Calculated properties

NiRh4CuGa2 [P4/mmm] by r2SCAN -> rigidity modulus 87.5 GPa, Young's modulus 232 GPa, Poisson ratio (ν) 0.32, volumetric mass density 10.7 g/cc, bulk modulus 219 GPa, AU 1.1
Cs2PdSb2 [Cmcm, no. 63] by r2SCAN+rVV10 -> mh* along c 0.89 m₀, hole eff. mass (a direction) 1.5 m₀, b-axis hole mass mh,b 5.9 m₀